Computed values

DD-RSH-CAM gives Sn2Pb2S2TeSe (Pm, no. 6) (ε_[100] = -1.2%, uniaxial) a computed minimum direct energy gap of 1.147 eV.